Computed values

ZnCl2 (zinc dichloride), two-dimensional crystal by PBEsol+U => CBM depth below vacuum 2.8 eV
Cu6NbVTe8 (P-4m2) by r²SCAN => cell volume per atom 26 A^3/atom
Ba2PdHg3Ga4 (P-4m2, no. 115) by WC => mean density of states in a window of roughly ±0.2 eV centred on E_F 0.498 states/eV per atom
ordered In0.5Al0.5P (P-4m2, no. 115) by PBE0@PBE => theoretical direct gap E_g,dir 3.041 eV [observed: In0.5Al0.5P (alloy, F-43m): smallest direct gap = 2.61 eV (film, 6e+17 carriers per cm³, p-type cladding layer in laser structure, photoreflectance)]